Task: estimate the GGA-PBEsol result for monoclinic AgH4Li3Pt2 in No. 5.
Answer: computed band-gap energy 0.00 eV